Task: estimate the PBEsol on HSE06 geometries result for a nearest-neighbor V$_{Ga}$–N$_{O}$ pair in monoclinic Ga$_2$O$_3$ (charge -1, spin 1/2, on the Ga site with 4 O at a mean 1.84 Å and the O site with 3 Ga at a mean 1.87 Å, about C1 symmetry, nucleus: Ga with 6 O at 1.93 to 2.05 Å, 2.9 Å from the atom with the most spin) (remark: this charge is never the stable one; the isotropic part lacks core polarization).
Answer: Fermi contact term for ⁶⁹Ga 22.1 MHz and ⁶⁹Ga anisotropic hyperfine parameter b (A∥ = a + 2b) 2.66 MHz

Q: What does DFT-HSE06 give for the point defect Cr$_{Ga}$ in wurtzite GaN (P6$_3$mc) (charge 0, spin 3/2, about C1 symmetry, nucleus: Ga with 4 N at 1.92 to 1.95 Å, 3.23 Å from the atom with the most spin) (remark: the isotropic part lacks core polarization)?
A: The Fermi contact term for ⁶⁹Ga is 24.8 MHz and the ⁶⁹Ga anisotropic hyperfine parameter b (A∥ = a + 2b) is 1.27 MHz.

Q: What does DD-PBE0 on HSE06 geometries give for the point defect Mn$_{Ga}$ in monoclinic InGaZnO$_4$ (P2/m) (Ga and Zn ordered in rows, charge +2, spin 1, about Cs symmetry, nucleus: Ga with 5 O at 1.85 to 2.09 Å, 3.35 Å from the atom with the most spin, mean of 2 alike) (remark: the isotropic part lacks core polarization)?
A: The Fermi contact term for ⁶⁹Ga is 12.8 MHz and the ⁶⁹Ga anisotropic hyperfine parameter b (A∥ = a + 2b) is 0.54 MHz.